* amorphous SiO₂ containing 1.4 free OH per nm², reaction Si(OiPr)3* + iPrOH(g) → Si(OiPr)4* + H* (on O) at a top Si atom (originally bonded to 4 O), surface unit cell of 1.45 nm²: r2SCAN+rVV10 (remark: not checked against measurements; a state may be metastable; another Si also takes a fifth neighbour, which the equation doesn't show; one patch of a glass that a learned potential made; the site is in a strained three-membered ring; the surface is metastable, as it has a lower form) reaction energy of the ligand uptake step -0.35 eV
* fluorinated monoclinic ZrO2(-111), with 18.0 F per nm², reaction ZrH2* + F* + SiH4(g) → ZrH3* + SiH3F(g) at a top Zr atom (originally bonded to 6 F; already out on the surface, 6.4 Å from its lattice site), in a rebuilt form of the surface, 1.33 nm² cell: ωB97M-V//r2SCAN+rVV10 (remark: not checked against measurements; includes a rearrangement of the surface; the surface has many rebuilt forms, and lower ones may exist; the surface is metastable, as it has a lower form) reaction energy of the ligand uptake step 0.62 eV